1. Ta2RuCo3Ni2 (Cmmm): SevenNet-l3i5 (machine-learned potential) volume 13 Å^3/atom
2. Ag2AuLa6 (P-3m1): PET-OMAD-S (machine-learned potential) volume 29 Å^3/atom
3. Au5Ta (P4/mmm): EAM (force field) (remark: doubtful: it relaxed to a cell whose proportions differ from the given one's by over 8%) volume 17 Å^3/atom
4. Ge4Hf2Mn3 (Fmmm): MACE-MPA-0 (machine-learned potential) volume 15 Å^3/atom
5. Cu3Sc3Se8Si (P-4): DFT (PBEsol) volume 24 Å^3/atom
6. Hf2Nb2TaTi3C8 (P1): DFT (PBEsol) volume 11 Å^3/atom
7. LaCr2P2 (I4/mmm): PET-OMat-S (machine-learned potential) volume 17 Å^3/atom
8. Au4InSbSn2 (Pmm2): r2SCAN meta-GGA volume 22 Å^3/atom
9. Bi4CoNi3Zr4 (P-43m): DFT (PBEsol) volume 20 Å^3/atom
10. Cu2O4SiZn (C2/m): r2SCAN meta-GGA volume 10 Å^3/atom
11. NiS2Te (R-3m): DFT (PBEsol) volume 19 Å^3/atom
12. Co4TaW (P63mc): r²SCAN+rVV10 volume 12 Å^3/atom